DFT results

Crystal	Space group	System	observed	Functional	Computed VBM–CBM gap [eV]
stannite copper cadmium tin sulphide	I-42m, no. 121	(001) in-plane biaxial strain of +2.4%	unstrained Cu2CdSnS4 (tetragonal, I-42m): band gap 1.38 eV	PBE+D3	0.0